Crystal	System	Functional	Remark	Binding energy to the surface (negative if bound) [eV]
GaEt3 adsorbed on β-Si3N4(0001) with 6.0 NH2 and 6.0 NH per nm²	0.67 intact molecules per nm²	RPBE-D3//r²SCAN+rVV10	not checked against measurements	-1.09
NH3 adsorbed on hydroxylated monoclinic HfO2(-111), with 2.3 terminal OH and 2.3 bridging OH per nm²	coverage 0.76 per nm², intact	RPBE-D3//r²SCAN+rVV10	not checked against measurements	-1.26
HfCl4 on amorphous SiO2 bearing 2.1 nm⁻² –OSi(CH3)3 and 2.1 nm⁻² OH	0.69 intact molecules per nm²	RPA@PBEsol//r²SCAN+rVV10	not checked against measurements; distant slab atoms move, so it may depend on the cell's size; one small patch, and a learned potential made the glass; the surface is metastable, as it has a lower form	-1.17
adsorbed MoO2Cl2 on an isolated S-deficient MoS2 monolayer, one out of every 16 upper-face S atoms being absent	0.72 intact molecules per nm²	RPBE-D3//r²SCAN+rVV10	not checked against measurements; at best metastable, as a reacted form is lower in r2SCAN+rVV10	-0.57
HNMe2 adsorbed on fluorinated α-Al2O3(0001), with 15.3 bridging F per nm²	0.73 intact molecules per nm²	RPBE-D3//r²SCAN+rVV10	not checked against measurements	-0.28
TiCl4 adsorbed on GaAs(100)-(2×2), ending in As-S pairs	coverage 0.78 per nm², intact	RPBE-D3//r²SCAN+rVV10	not checked against measurements	-0.57
H2O adsorbate on Si(111) with a complete Si–Cl termination layer	0.87 intact molecules per nm²	ωB97M-V//r²SCAN+rVV10	not checked against measurements	-0.13
hexafluoroacetylacetone (enol) adsorbed on hydroxylated wurtzite ZnO(10-10), with 3.0 terminal OH, 3.0 bridging OH and 3.0 H2O per nm²	coverage 0.75 per nm², intact	RPBE-D3//r²SCAN+rVV10	not checked against measurements; at best metastable, as a reacted form is lower in r2SCAN+rVV10	-0.48